Calculated properties

1. V3CSb (space group Cmcm): r²SCAN avg. Bader charge (V) 1.01 e, avg. Bader charge (C) -1.92 e, avg. Bader charge (Sb) -1.10 e
2. CeMg (space group P4/mmm): r²SCAN avg. Bader charge (Ce) 0.53 e, avg. Bader charge (Mg) -0.53 e
3. La5GeS5 (space group C2/m): r2SCAN+rVV10 avg. Bader charge (La) 1.74 e, avg. Bader charge (Ge) -1.83 e, avg. Bader charge (S) -1.37 e
4. Ca3Pt2Ge2 (space group Pbcm): r²SCAN avg. Bader charge (Ca) 1.38 e, avg. Bader charge (Pt) -1.37 e, avg. Bader charge (Ge) -0.69 e
5. Ti2PS (space group R3m): r²SCAN avg. Bader charge (Ti) 1.49 e, avg. Bader charge (P) -1.64 e, avg. Bader charge (S) -1.33 e
6. MgV2Pd8 (space group C2/m): r²SCAN avg. Bader charge (Mg) 1.61 e, avg. Bader charge (V) 1.21 e, avg. Bader charge (Pd) -0.50 e
7. Co2Ni3Rh2 (space group C2/m): r²SCAN avg. Bader charge (Co) 0.31 e, avg. Bader charge (Ni) 0.01 e, avg. Bader charge (Rh) -0.33 e
8. K3Th2NpN6 (space group C2/m): r²SCAN avg. Bader charge (K) 0.77 e, avg. Bader charge (Th) 2.38 e, avg. Bader charge (Np) 2.38 e, avg. Bader charge (N) -1.57 e